Computed values

crystal	symmetry	functional	volume [A^3/atom]
rhombohedral KLiCa2Cl6	R3, #146	r2SCAN+rVV10	26.4